Computed values

DFT-r2SCAN run on interstitial H in amorphous InGaZnO4 (cooled at 270 K/ps), charge +1, as a hydroxyl whose O is bonded to Ga at 2.06 Å, Zn at 2.14 Å, In at 2.17 Å, with the next O 2.29 Å from H (remark: a learned potential made the glass; this method's wavenumbers just missed their lab check) finished: harmonic O-H stretching frequency = 3762 cm^-1, O–H bond length = 0.964 angstrom, H Bader charge = 0.55 e